Simulation summary

[LDA] CaF2-type cobalt disilicide, (111) facet, t_film = 9.2 Å: average distance from each atom to its closest neighbor = 2.276 Å, vertical distance between the film's topmost and bottommost nuclei = 7.481 Å, smallest interatomic separation = 2.257 Å
[PBEsol] Ga2InScO6 (#146): lattice parameter a = 5.209 Å, c-axis length = 13.89 Å
[r²SCAN] Al3As2Sb (#156), neutral Al vacancy (VAl) (next to 4 As), 24-site supercell, all Δμ = 0 relative to the elemental phases (remark: doubtful): energy of formation = 3.92 eV
[AM05] Al2GaPAs2 (#44): calculated Eg^dir = 1.624 eV
[revPBE] MoTiSrBa2O8 (#160) (remark: doubtful: it includes the strain energy of another functional's geometry): energy of mixing ΔE_mix (reference states: Ba3TiMoO8 and Sr3TiMoO8, both in space group R3m) = 8.730 meV/atom
[PBE] Th2S3-type titanium(III) oxide (#62), (100) facet, t_film = 7.9 Å: average distance from each atom to its closest neighbor = 1.993 Å, vertical distance between the film's topmost and bottommost nuclei = 7.767 Å, smallest interatomic separation = 1.849 Å
[r²SCAN+D3(BJ)] VWS4 (#187), neutral vanadium self-interstitial, 24-site supercell, all Δμ = 0 relative to the elemental phases (remark: doubtful: the cells may differ in a second way, such as a distortion that only some of them made, so their differences needn't come from the stated change): energy of formation = -1.21 eV
[PBE0@PBE] SnGeO4 (#113), (100) facet, t_film = 4.7 Å: calculated Eg^dir = 4.631 eV
[PET-OMat-S (machine-learned potential)] WMo (Imma), (001) surface, 13.5 Å film: surface energy = 2.99 J m-2
[HSEsol] GeBi2Te4 (#166), 2D slab, 2-layer: calculated band-gap energy = 0.98 eV [experimental value: bulk GeBi2Te4 (R-3m): band gap 0.18 eV]
[PET-OMat-S (machine-learned potential)] NiCo2Si6 (#164), (11-20) facet, t_film = 5.7 Å: surface energy = 1.57 J m-2
[revPBE] LiNaSe2 (#156): electron band mass = 0.21 m_0
[r²SCAN] WGeSi (#12), (100) facet, t_film = 12.0 Å (remark: doubtful: it includes the strain energy of another functional's geometry): surface energy = 2.09 J m-2
[PBEsol] SnPt2S2Se4 (C2), sheet, 2 layers: hole conductivity effective mass (directional harmonic mean) = 1.118 m_0
[LDA] BN (F-43m), (110) surface, 7.7 Å film: ionisation energy = 6.89 eV
[PET-OMat-S (machine-learned potential)] VHfN2 (#59): enthalpy of formation = -1.36 eV atom⁻¹